Simulation summary

crystal & case & theory & remark & result \\
\hline
non-crystalline Ga$_2$O$_3$ & Ga atom (bonded to 4 O at 1.83 to 1.87 Å) (the highest in coupling of 3 such), defect-free, quenched sample 1 & r²SCAN & such values missed their lab check; a learned potential made the glass & NQCC C_Q for Ga-71 -12.9 MHz; EFG asymmetry parameter η 0.69 \\
Hf(HCl)NCl on the Hf/N-terminated (100) surface of HfN & - & rev-vdW-DF2 & the program warned about an electronic state & shortest Hf-N distance (adsorbate Hf, surface N) 2.12 Å; shortest Hf-Hf bond length at the adsorbate/surface interface 2.98 Å; shortest Cl-Hf distance (adsorbate Cl, surface Hf) 2.65 Å; shortest N-Hf distance (adsorbate N, surface Hf) 1.96 Å; maximum Hf-Cl bond length within the adsorbate 2.79 Å; chlorine–hydrogen bond length in the adsorbate 1.30 Å \\